DFT results

ωB97M-V//PBE0-D3(BJ) gives the gas-phase reaction HfCp(NMe2)3 → HfCp(NMe2)2 + NMe2 (remark: not checked against measurements) a bond dissociation enthalpy at 298 K of 376.3 kJ/mol, a ΔG_r at 298 K and 1 bar of 317 kJ/mol, a ΔG_r at 500 K and 1 bar of 276 kJ/mol and a ΔG_r at 700 K and 1 bar of 237 kJ/mol.
ωB97M(2)//PBE0-D3(BJ) gives the gas-phase reaction AlMe2(OSiH3) → AlMe(OSiH3) + Me (remark: not checked against measurements) a bond dissociation enthalpy at 298 K of 351.3 kJ/mol.
CCSD(T)//PBE0-D3(BJ) gives the gas-phase reaction NbCl5(PMe3) → NbCl5 + PMe3 (remark: not checked against measurements) a bond dissociation enthalpy at 298 K of 129.1 kJ/mol.
CCSD(T)//PBE0-D3(BJ) predicts that the gas-phase reaction NiCl2(AsH3) → NiCl2 + AsH3 (remark: the program warned about an electronic state) has a bond dissociation enthalpy at 298 K of 74.7 kJ/mol.
r2SCAN-D4//PBE0-D3(BJ) predicts that the gas-phase reaction AlI3 → AlI2 + I (remark: not checked against measurements) has a bond dissociation enthalpy at 298 K of 309.1 kJ/mol.
CCSD(T)//PBE0-D3(BJ) gives the gas-phase reaction ZrCp2(OEt)2 → ZrCp2(OEt) + OEt (remark: not checked against measurements) a bond dissociation enthalpy at 298 K of 403.1 kJ/mol.
PBE0-D3(BJ) gives the gas-phase reaction Ir(hfac)(C2H4)2 → Ir(hfac)(C2H4) + C2H4 (hfac: hexafluoroacetylacetonato) (remark: not checked against measurements) a bond dissociation enthalpy at 298 K of 237.4 kJ/mol and an entropy of reaction at 298 K and 1 bar of 184 J/(mol K).
ωB97M-V//PBE0-D3(BJ) predicts that the gas-phase reaction Al(MeCp)3 → Al(MeCp)2 + MeCp (remark: not checked against measurements) has a bond dissociation enthalpy at 298 K of 268.0 kJ/mol, a ΔG_r at 298 K and 1 bar of 205 kJ/mol, a ΔG_r at 500 K and 1 bar of 161 kJ/mol and a ΔG_r at 700 K and 1 bar of 116 kJ/mol.
ωB97M-V//PBE0-D3(BJ) predicts that the gas-phase reaction InCpCl2 → InCpCl + Cl (remark: not checked against measurements) has a bond dissociation enthalpy at 298 K of 364.6 kJ/mol, a ΔG_r at 298 K and 1 bar of 323 kJ/mol, a ΔG_r at 500 K and 1 bar of 294 kJ/mol and a ΔG_r at 700 K and 1 bar of 264 kJ/mol.
ωB97M-V//PBE0-D3(BJ) gives the gas-phase reaction MoF4 → MoF3 + F a bond dissociation enthalpy at 298 K of 435.5 kJ/mol, a ΔG_r at 298 K and 1 bar of 397 kJ/mol, a ΔG_r at 500 K and 1 bar of 370 kJ/mol and a ΔG_r at 700 K and 1 bar of 342 kJ/mol.
CCSD(T)//PBE0-D3(BJ) predicts that the gas-phase reaction IrI3 → IrI2 + I (remark: not checked against measurements; a ground state's spin is unsure; spin-orbit coupling is treated only roughly; the program warned about an electronic state) has a bond dissociation enthalpy at 298 K of 115.6 kJ/mol.
ωB97M-V//PBE0-D3(BJ) predicts that the gas-phase reaction Al(SiMe3)3 → Al(SiMe3)2 + SiMe3 (remark: not checked against measurements) has a bond dissociation enthalpy at 298 K of 282.0 kJ/mol, a ΔG_r at 298 K and 1 bar of 230 kJ/mol, a ΔG_r at 500 K and 1 bar of 193 kJ/mol and a ΔG_r at 700 K and 1 bar of 155 kJ/mol.
r2SCAN-D4//PBE0-D3(BJ) gives the gas-phase reaction PF4 → PF3 + F a bond dissociation enthalpy at 298 K of 265.1 kJ/mol.
CCSD(T)//PBE0-D3(BJ) predicts that the gas-phase reaction BiCl2(NH2) → BiCl2 + NH2 (remark: not checked against measurements) has a bond dissociation enthalpy at 298 K of 234.3 kJ/mol.
CCSD(T)//PBE0-D3(BJ) gives the gas-phase reaction SiF3(iPr-amd) → SiF3 + iPr-amd (iPr-amd: N,N'-diisopropylacetamidinato) (remark: not checked against measurements) a bond dissociation enthalpy at 298 K of 462.5 kJ/mol.
CCSD(T)//PBE0-D3(BJ) predicts that the gas-phase reaction TeMe(hmds) → TeMe + hmds (hmds: bis(trimethylsilyl)amido) (remark: not checked against measurements; spin-orbit coupling is treated only roughly) has a bond dissociation enthalpy at 298 K of 247.6 kJ/mol.
ωB97M(2)//PBE0-D3(BJ) gives the gas-phase reaction HfBr4 → HfBr3 + Br (remark: not checked against measurements) a bond dissociation enthalpy at 298 K of 437.1 kJ/mol.
PBE0-D3(BJ) gives the gas-phase reaction GaCl2(hfac) → GaCl2 + hfac (hfac: hexafluoroacetylacetonato) (remark: not checked against measurements) a bond dissociation enthalpy at 298 K of 416.8 kJ/mol and an entropy of reaction at 298 K and 1 bar of 218 J/(mol K).
r2SCAN-D4//PBE0-D3(BJ) gives the gas-phase reaction In(vinyl)3 → In(vinyl)2 + vinyl (remark: not checked against measurements) a bond dissociation enthalpy at 298 K of 272.2 kJ/mol.
r2SCAN-D4//PBE0-D3(BJ) gives the gas-phase reaction BMe(NH2)2 → B(NH2)2 + Me (remark: not checked against measurements) a bond dissociation enthalpy at 298 K of 403.6 kJ/mol.
PBE0-D3(BJ) gives the gas-phase reaction Pt(CO)3(PF3) → Pt(CO)3 + PF3 (remark: not checked against measurements) a bond dissociation enthalpy at 298 K of 80.8 kJ/mol and an entropy of reaction at 298 K and 1 bar of 167 J/(mol K).
ωB97M(2)//PBE0-D3(BJ) predicts that the gas-phase reaction SiH3(OMe) → SiH3 + OMe (remark: not checked against measurements) has a bond dissociation enthalpy at 298 K of 461.2 kJ/mol.
ωB97M-V//PBE0-D3(BJ) gives the gas-phase reaction Pt(MeCp)2 → Pt(MeCp) + MeCp (remark: not checked against measurements) a bond dissociation enthalpy at 298 K of 328.6 kJ/mol, a ΔG_r at 298 K and 1 bar of 263 kJ/mol, a ΔG_r at 500 K and 1 bar of 217 kJ/mol and a ΔG_r at 700 K and 1 bar of 171 kJ/mol.
ωB97M(2)//PBE0-D3(BJ) predicts that the gas-phase reaction MoOF3 → MoOF2 + F has a bond dissociation enthalpy at 298 K of 451.4 kJ/mol.
ωB97M-V//PBE0-D3(BJ) predicts that the gas-phase reaction MoOBr3 → MoOBr2 + Br has a bond dissociation enthalpy at 298 K of 244.7 kJ/mol, a ΔG_r at 298 K and 1 bar of 206 kJ/mol, a ΔG_r at 500 K and 1 bar of 179 kJ/mol and a ΔG_r at 700 K and 1 bar of 152 kJ/mol.
ωB97M-V//PBE0-D3(BJ) predicts that the gas-phase reaction Ir(Me-amd)(chd) → Ir(Me-amd) + chd (Me-amd: N,N'-dimethylacetamidinato, chd: 1,3-cyclohexadiene) (remark: not checked against measurements) has a bond dissociation enthalpy at 298 K of 399.3 kJ/mol, a ΔG_r at 298 K and 1 bar of 339 kJ/mol, a ΔG_r at 500 K and 1 bar of 296 kJ/mol and a ΔG_r at 700 K and 1 bar of 252 kJ/mol.
CCSD(T)//PBE0-D3(BJ) gives the gas-phase reaction SnMeCl3 → SnCl3 + Me a bond dissociation enthalpy at 298 K of 289.2 kJ/mol.
r2SCAN-D4//PBE0-D3(BJ) gives the gas-phase reaction GaMe2I → GaMeI + Me (remark: not checked against measurements) a bond dissociation enthalpy at 298 K of 281.0 kJ/mol.
PBE0-D3(BJ) predicts that the gas-phase reaction BMe2I → BMe2 + I (remark: not checked against measurements) has a bond dissociation enthalpy at 298 K of 352.3 kJ/mol and an entropy of reaction at 298 K and 1 bar of 132 J/(mol K).
ωB97M-V//PBE0-D3(BJ) gives the gas-phase reaction Ga(vinyl)Cl2 → GaCl2 + vinyl (remark: not checked against measurements) a bond dissociation enthalpy at 298 K of 346.3 kJ/mol, a ΔG_r at 298 K and 1 bar of 295 kJ/mol, a ΔG_r at 500 K and 1 bar of 258 kJ/mol and a ΔG_r at 700 K and 1 bar of 223 kJ/mol.
PBE0-D3(BJ) predicts that the gas-phase reaction NbO(NEt2)3 → NbO(NEt2)2 + NEt2 (remark: not checked against measurements) has a bond dissociation enthalpy at 298 K of 338.8 kJ/mol and an entropy of reaction at 298 K and 1 bar of 204 J/(mol K).
PBE0-D3(BJ) gives the gas-phase reaction Ir(C5Me5)(chd) → Ir(C5Me5) + chd (chd: 1,3-cyclohexadiene) (remark: not checked against measurements) a bond dissociation enthalpy at 298 K of 459.1 kJ/mol and an entropy of reaction at 298 K and 1 bar of 234 J/(mol K).